a shorted capacitor of wurtzite ZnO (0001) between N-ended ZrN(111) electrodes, 8 cation planes thick, rock-salt ZrN strained to fit the film, abrupt single-domain model; r2SCAN+rVV10 (remark: not checked against measurements; carriers spilled into the film in r2SCAN+rVV10, so barriers and fields reflect a pinned band edge, not the interface); electric field in the film perpendicular to the interfaces (positive in the polarisation direction): -8.0 MV/cm
short-circuited WN(0001)/Al0.86B0.14N(0001)/WN(0001) capacitor with a wurtzite film and W-terminated electrodes, 8-cation-plane film, minority cations ordered in zigzag chains, NiAs-prototype WN strained to the film's in-plane lattice, single domain; RPBE on r2SCAN+rVV10 geometries (remark: not checked against measurements; the electrode is strained by up to 5.5%; an interface reacted); electric field in the film perpendicular to the interfaces (positive in the polarisation direction): 1.8 MV/cm
polar orthorhombic Hf0.5Zr0.5O2(111) thin film (space group Pca2_1) with platinum (111) top and bottom electrodes shorted together, 6 cation planes thick, ordered alloy, fcc Pt strained to fit the film, abrupt single-domain model, polarization counted from cubic fluorite, with Ta in place of all the outermost cations and 1/2 O added for each outermost cation at its top interface, polarized away from the top interface; r2SCAN+rVV10 (remark: not checked against measurements; an electrode reconstructed); electric field in the film perpendicular to the interfaces (positive in the polarisation direction): 3.9 MV/cm
(111)-oriented polar orthorhombic ZrO2 (space group Pca2_1) between short-circuited (0001)-oriented ruthenium electrodes, 6 cation planes thick, hcp Ru strained to fit the film, abrupt single-domain model, polarization counted from cubic fluorite, with 1/2 O removed and 1/2 N added for each outermost cation at its top interface, polarized toward the top interface; r2SCAN+rVV10 (remark: not checked against measurements); electric field in the film perpendicular to the interfaces (positive in the polarisation direction): -1.0 MV/cm